DFT results

According to r2SCAN meta-GGA, Tl₃YI₆ (C2, monoclinic) has a non-SOC r2SCAN band gap of 2.94 eV.
According to r2SCAN meta-GGA, CsAgMgS₂ (Cmme, orthorhombic) has a non-SOC r2SCAN band gap of 2.72 eV.
According to r2SCAN meta-GGA, NaAlF4 (Cmcm) has a non-SOC r2SCAN band gap of 7.74 eV.
According to r2SCAN meta-GGA, AlSiS₃ (P3̄1m, trigonal) has a non-SOC r2SCAN band gap of 2.58 eV.
According to r2SCAN meta-GGA, LiGeSbSe₃ (P3m1, trigonal) has a non-SOC r2SCAN band gap of 0.87 eV.
At the r2SCAN meta-GGA level, Zn₂P₂S₇ (C2, monoclinic) shows a non-SOC r2SCAN band gap of 2.66 eV.
According to r2SCAN meta-GGA, CaGeP2 (C2/c) has a non-SOC r2SCAN band gap of 1.14 eV.
According to r2SCAN meta-GGA, GaSbCl₆ (P2₁/c, monoclinic) has a non-SOC r2SCAN band gap of 4.10 eV.